Task: estimate the RPBE result for Ta diffusion along the Σ5 (210)[001] symmetric tilt grain boundary in bcc Mo (remark: the same calculation in r2SCAN missed its lab check; may depend on the cell's width).
Answer: energy of the pair of substitutional Ta and a vacancy on Mo sites above the most stable state of Ta there 0.43 eV